Calculated properties

Y2RhAl8 [P4/mmm] | r2SCAN+D3(BJ)-ATM | ΔHf -0.59 eV atom⁻¹
tetragonal Be1 Hg4 S5 [#82] | r2SCAN meta-GGA | ΔHf -0.38 eV atom⁻¹
tetragonal Ag1 Cu1 Sc1 Y1 [#99] | HSE06 hybrid DFT (remark: doubtful: it includes the strain energy of another functional's geometry) | ΔHf -0.27 eV atom⁻¹
monoclinic Ge1 Mg1 O3 Sn1 [#8] | DFT (PBEsol) | ΔHf -1.60 eV atom⁻¹
rhombohedral Bi1 Sb1 Te3 [#160] | rev-vdW-DF2 | ΔHf -0.17 eV atom⁻¹
K3Ag2AuAs2 [C2/m] | DFT (PBEsol) | ΔHf -0.38 eV atom⁻¹
YPtSn [P-62m] | DFT-LDA (remark: doubtful: it includes the strain energy of another functional's geometry) | ΔHf -1.15 eV atom⁻¹
tetragonal Al8 Ga1 In1 N10 [#83] | PET-OMat-S (machine-learned potential) | ΔHf -0.92 eV atom⁻¹
orthorhombic N2 Ta1 Y1 [#62] | HSE06 hybrid DFT (remark: doubtful: it includes the strain energy of another functional's geometry) | ΔHf -1.53 eV atom⁻¹
monoclinic As6 B4 Ga1 In1 [#8] | WC (remark: doubtful: it includes the strain energy of another functional's geometry) | ΔHf 0.06 eV atom⁻¹
BaLaGe2 [Cmcm] | PBEsol+D3(BJ) (remark: doubtful: it includes the strain energy of another functional's geometry) | ΔHf -0.78 eV atom⁻¹
cubic In1 Mg4 Pt4 Zn3 [#215] | HSE06 hybrid DFT | ΔHf -0.58 eV atom⁻¹
tetragonal Pt2 Sc1 Si2 [#129] | DFT (PBEsol) | ΔHf -1.02 eV atom⁻¹
CaLa2Ag3Au3 [P-62m] | vdW-DF2 (remark: doubtful: it includes the strain energy of another functional's geometry) | ΔHf -0.57 eV atom⁻¹